We ran DFT (r2SCAN) on Ru impurity at the Σ7 (321)[-111] symmetric tilt grain boundary of face-centered cubic Ir (solute on the Ir site 2.5 Å away from the interface plane, boundary area of 0.83 nm² per solute atom) (remark: this method missed its lab check) and found that its impurity segregation energy with respect to the substitutional position in bulk Ir (negative = attractive) is 0.11 eV.
We ran DFT (r2SCAN) on Mg at the Ir(111)/β-Si3N4(0001) coincidence interface (one solute per 1.60 nm² of interface, lattice-matched at 25:3 surface cells with a 30° twist, mismatch strain of 3.2% and 3.2% taken up by Si3N4) (remark: not checked against measurements; an idealized interface, with no sites tried inside the Si3N4) and found that its segregation energy at the preferred site with respect to the substitutional position in bulk Ir (negative = exothermic) is -1.62 eV.
When Mo at the coincidence interface of Ir(111) with bcc Ta(110) (one solute atom per 0.77 nm², matched at 6:5 surface cells, rotated by 19.5°, Ta strained by 0.8% and -1.3%) is calculated with DFT (PBEsol) (remark: not checked against measurements; an idealized interface, with no sites tried inside the Ta), the segregation energy at the preferred site with respect to the substitutional position in bulk Ir (negative = exothermic) is 0.10 eV.
When Al segregated to the Ir(111)/Ru(0001) coherent interface (interfacial solute density of one atom per 0.77 nm², 1:1 surface cells in coincidence at 0°, ruthenium layer strained by 0.5% and 0.5%) is calculated with DFT (r2SCAN) (remark: not checked against measurements; an idealized interface, with no sites tried inside the Ru), the segregation energy at the preferred site with respect to the substitutional position in bulk Ir (negative = exothermic) is 0.05 eV.
When manganese at the coincidence-lattice interface of iridium (111) with the aluminum-terminated (0001) face of α-phase Al2O3 (solute replacing the most open Ir atom, one per 0.77 nm², 3:1 surface-cell coincidence, 30° rotation, strain on Al2O3 -1.1% and -1.1%) is calculated with DFT (r2SCAN) (remark: not checked against measurements; an idealized interface, with no sites tried inside the Al2O3; the cell's two interfaces act on each other across the thin layer), the impurity segregation energy with respect to the substitutional position in bulk Ir (negative = attractive) is -0.15 eV.